Calculated properties

With r2SCAN, with independent particles, we obtain for cubic Re₂Cd₂O₇ (#227) (gap: HSE06, wavelength: 248, period: 100, width: 30, height: 150) a film's refractive index n at 248 nm of 1.85 and a film's extinction coefficient k at 248 nm of 1.33.

With r2SCAN with the gap of G0W0@r2SCAN, with independent particles, we obtain for rhombohedral AuSiP (#160) (gap: G0W0, wavelength: 248, period: 100, width: 30, height: 150) a film's refractive index n at 248 nm of 3.19 and a film's extinction coefficient k at 248 nm of 2.48.

Calculations on orthorhombic NbTaZrON₄ (#36) (gap: HSE06, wavelength: 248, period: 100, width: 30, height: 150) with r2SCAN with the gap of HSE06, with independent particles yield a film's refractive index n at 248 nm of 3.01 and a film's extinction coefficient k at 248 nm of 1.63.

With PBEsol, with independent particles, we obtain for rhombohedral AuCoO₂ (#166) (gap: HSE06, wavelength: 248, period: 100, width: 30, height: 150) a film's refractive index n at 248 nm of 1.50 and a film's extinction coefficient k at 248 nm of 1.96.